First-principles data

tetragonal InAuBa₂O₄(110) slab [#123] | band alignment in G0W0 (on r2SCAN's bands) | ionisation potential of the most stable crystal face from one-shot GW 6.02 eV | EA (G0W0, most stable surface) 2.79 eV